DFT results

Within r2SCAN with a full core hole, a hydroxyl's O at interstitial H (charge +1) in amorphous indium-zinc oxide (1:1 In:Zn) (remark: such values missed their lab check; a learned potential made the glass; some sites aren't minima in HSE06; most sites include a lasting rearrangement of the glass) is found to have a center of gravity of the O K-edge absorption between 528 and 548 eV, averaged over the 5 sites with 2 In and 1 Zn nearest neighbors (1 eV broadening, calibrated against the experimental ZnO peak) of 539.34 eV, a spectral center of mass of the oxygen K-edge XAS within 528–548 eV, after 1 eV broadening and alignment to the measured ZnO peak, mean over the 4 oxygen sites 3-fold coordinated by indium of 539.23 eV, a center of gravity of the O K-edge absorption between 528 and 548 eV, averaged over the 3 sites with 1 In and 2 Zn nearest neighbors (1 eV broadening, calibrated against the experimental ZnO peak) of 539.34 eV, a spectral center of mass of the oxygen K-edge XAS within 528–548 eV, after 1 eV broadening and alignment to the measured ZnO peak, mean over the 3 oxygen sites 3-fold coordinated by zinc of 539.41 eV, a shift in the O K-edge absorption threshold from that of the same atom with no defect, average of 15 sites of 1.76 eV and a displacement of the oxygen K-edge absorption threshold energy from the same atom's defect-free value, minimum over 15 sites of 0.91 eV.
The O atom (of those within 4 Å) whose 1s level changes most at an O vacancy (charge 0) in amorphous InGaZnO4 (cooled at 3 K/ps) was studied in LAK with a full core hole on r2SCAN geometries (remark: such values missed their lab check; a learned potential made the glass; some sites include a lasting rearrangement of the glass), where its centre of gravity of the oxygen K-edge absorption spectrum over 528–548 eV, with 1 eV broadening and calibration to the measured peak of ZnO, averaged across 16 sites equals 538.51 eV, its center of gravity of the O K-edge absorption spectrum between 528 and 548 eV (broadened by 1 eV, calibrated against the measured peak of ZnO, lowest of 16 sites) equals 537.94 eV, its O K-edge absorption centroid (528–548 eV, 1 eV broadening, calibrated to the measured ZnO peak, maximum over 16 sites) equals 539.07 eV, its 1σ of the O K-edge XANES centroid (N = 16 sites) equals 0.31 eV, its center of gravity of the O K-edge absorption between 528 and 548 eV, averaged over the 3 sites with 2 Ga and 2 Zn nearest neighbors (1 eV broadening, calibrated against the experimental ZnO peak) equals 538.34 eV and its E_centroid (O K-edge XAS, 528–548 eV, 1 eV broadening, calibrated to expt. ZnO peak, avg. of the 5 sites bonded to 1 In + 1 Ga + 1 Zn) equals 538.64 eV.
Within LAK with a full core hole on r2SCAN geometries, the O atom (of those within 4 Å) whose 1s level changes most at an O vacancy (charge +2) in amorphous mixed oxide of indium, gallium and zinc in the atomic proportions 4:2:3 (remark: such values missed their lab check; a learned potential made the glass; some sites aren't minima in HSE06; some sites include a lasting rearrangement of the glass) is found to have an O K-edge absorption centroid (528–548 eV, 1 eV broadening, calibrated to the measured ZnO peak, maximum over 16 sites) of 538.98 eV, a 1σ of the O K-edge XANES centroid (N = 16 sites) of 0.32 eV, a shift in the O K-edge absorption threshold from that of the same atom with no defect, average of 16 sites of -0.12 eV, a displacement of the oxygen K-edge absorption threshold energy from the same atom's defect-free value, minimum over 16 sites of -1.04 eV, an O K-edge XANES onset shift vs. the same atom without the defect (max of 16 sites) of 0.74 eV and a 1σ width of the distribution of O K-edge absorption onset shifts over 16 sites of 0.47 eV.
Within r2SCAN with a full core hole, a hydroxyl's O at interstitial H (charge +1) in amorphous In-Ga-Zn oxide (In:Ga:Zn = 4:1:1) (remark: such values missed their lab check; a learned potential made the glass; some sites aren't minima in HSE06; some sites include a lasting rearrangement of the glass) is found to have a center of gravity of the O K-edge absorption between 528 and 548 eV, averaged over the 5 sites with 2 In and 1 Zn nearest neighbors (1 eV broadening, calibrated against the experimental ZnO peak) of 539.37 eV, a spectral center of mass of the oxygen K-edge XAS within 528–548 eV, after 1 eV broadening and alignment to the measured ZnO peak, mean over the 5 oxygen sites 3-fold coordinated by indium of 539.29 eV, a shift in the O K-edge absorption threshold from that of the same atom with no defect, average of 16 sites of 1.92 eV, a displacement of the oxygen K-edge absorption threshold energy from the same atom's defect-free value, minimum over 16 sites of 1.11 eV, an O K-edge XANES onset shift vs. the same atom without the defect (max of 16 sites) of 2.31 eV and a 1σ width of the distribution of O K-edge absorption onset shifts over 16 sites of 0.36 eV.